Calculated properties

Calculations on an O atom (bonded to 1 Ga and 2 Zn; 2.69 Å from the defect) at interstitial H (charge -1; as a hydroxyl; nearest metals Zn at 2.6 Å, Zn at 2.7 Å, In at 2.7 Å, In at 2.9 Å and Zn at 3.4 Å) in InGaZnO4 in the amorphous phase with HSE06 on r2SCAN geometries (remark: such values missed their lab check; a learned potential made the glass; it may ionize in a larger cell; metals trap two of the electrons, and in HSE06 such forms are almost never as stable as charge +1) yield a ¹⁷O C_Q of 4.00 MHz.